[DFT-r2SCAN] PdPtCuZn intermetallic in F4̄3m, cubic: K0 = 189 GPa
[r2SCAN+rVV10] rubidium niobium vanadium oxide (Rb₅Nb₄VO₁₅) in P1, triclinic: K0 = 61 GPa
[r2SCAN+rVV10] α-gallium germanium telluride: K0 = 32 GPa
[r2SCAN+rVV10] potassium diiodoaurate (KAuI₂) in P2₁/c, monoclinic: K0 = 12 GPa
[DFT-PBE] praseodymium manganese silicide (PrMn₂Si₂) in I4/mmm, tetragonal: K0 = 119 GPa
[DFT-r2SCAN] calcium rhodium beryllium silicide (Ca₃Rh₂Be₂Si₄) in Immm, orthorhombic: K0 = 95 GPa
[r2SCAN+rVV10] Cs2MgFe(CN)6 in Fm-3m, no spin: K0 = 58 GPa
[DFT-r2SCAN] Rb2Pb(CO3)2 in R-3m: K0 = 44 GPa